We ran r2SCAN on GeSb₂Se₂Te₂ (R3̄m) ((0001) biaxial strain, ε = -1.5%) and found that its lattice constant a is 4.092 Å, its lattice constant c is 38.98 Å, its density is 6.429 g/cm³, its mean distance to the nearest neighbour is 2.891 Å, its shortest distance from Ge to its first shell of neighbours is 2.789 Å and its longest distance from Ge to its first shell of neighbours is 2.789 Å.
When GaAl₄P₃As₂ (Imm2) ((001) biaxial strain, ε = +3%) is calculated with PBE, the lattice constant a is 4.076 Å, the lattice constant b is 20.37 Å, the lattice constant c is 5.434 Å, the density is 3.094 g/cm³, the mean distance to the nearest neighbour is 2.427 Å and the shortest distance from P to its first shell of neighbours is 2.409 Å.
We ran r2SCAN on BiTiO3 (R3m) and found that its lattice constant a is 5.622 Å, its lattice constant c is 6.959 Å, its density is 7.973 g/cm³ and its mean distance to the nearest neighbour is 2.036 Å.
We ran PBEsol on Au₂Ag₃In₅Sn₂ (Cm) ((001) biaxial strain, ε = +2%) and found that its lattice constant a is 10.48 Å, its lattice constant b is 4.614 Å, its lattice constant c is 11.47 Å, its density is 9.643 g/cm³, its mean distance to the nearest neighbour is 2.849 Å and its shortest distance from Sn to its first shell of neighbours is 2.890 Å.